Calculations on CsRbNa2Cd2O4 in Cm with MACE-MPA-0 (machine-learned potential) yield a volume of 20.2 Å³/atom.
Calculations on BeCu2SnTe4 in I-4 (uniaxial strain ∥ [100]: -1.6%) with r2SCAN yield a lattice constant c of 12.01 Å, a density of 5.897 g/cm³, a mean distance to the nearest neighbour of 2.534 Å, a shortest distance from Sn to its first shell of neighbours of 2.792 Å, a longest distance from Sn to its first shell of neighbours of 2.792 Å and a mean transverse strain of 0.570 %.
Calculations on Ti3Ni in Pm-3n with PBEsol yield a density of states within about 0.2 eV of the Fermi level of 1.321 states/eV per atom.
Experimentally, SiC (3C, F-43m) has a smallest direct gap of 6.0 eV (298 K). With HSE06, we obtain for wurtzite silicon carbide a calculated smallest direct gap of 5.088 eV.
Calculations on ordered Ge0.5Sn0.5 in Pmma (at the lattice parameters of SiSn) with TPSS yield a density of states within about 0.2 eV of the Fermi level of 0.070 states/eV per atom.
With PET-OMat-S (machine-learned potential), we obtain for PdNiSn4 in P4/mmm a lowest optical phonon at the zone centre (negative if imaginary) of 55.53 cm⁻¹.
As measured, CoGe (Ni3Sn4 type, C2/m) has a density of 8.24 g/cm³ (pycnometric). Calculations on cobalt monogermanide in Pnma with r2SCAN yield a density of 8.516 g/cm³, a mean distance to the nearest neighbour of 2.324 Å, a lattice constant a of 5.354 Å, a lattice constant b of 3.145 Å, a lattice constant c of 6.094 Å and a mean distance from the Ge site to its 10 nearest neighbours of 2.607 Å.
Calculations on Sr2AuAs in Fm-3m (at the lattice parameters of Ba2AuAs) with PBEsol yield a lowest optical phonon at the zone centre (negative if imaginary) of 42.37 cm⁻¹.
With r2SCAN, we obtain for HfTiN2O in I4mm (under biaxial strain of +1.6% in the (110) plane) a static dielectric constant of 26.2.
Calculations on LaCuO3 in R-3c (uniaxial strain ∥ [11-20]: -1.2%) with HSE06 (remark: doubtful: the cells may differ in a second way, such as a distortion that only some of them made, so their differences needn't come from the stated change) yield a calculated smallest direct gap of 0.607 eV, an energy relative to the unstrained cell of -34.02 meV/atom and a uniaxial stress, positive in tension of -5.622 GPa.
Calculations on titanium nitride bromide in R-3m (uniaxial strain ∥ [11-20]: -1%) with rVV10 (remark: without LO-TO splitting) yield a highest zone-center phonon of 587 cm-1.
Calculations on Nb8Ni3Ru in C2/m (-1% biaxial strain in the (001) plane) with r2SCAN yield a volume of 15.6 Å³/atom.